First-principles data

Formula	Symmetry	Theory	Formation energy per atom [eV/atom]
FePtNi5	R3m	MACE-MPA-0 (machine-learned potential)	0.0
Ca5Bi2O2	P4/mmm	SCAN	-2.0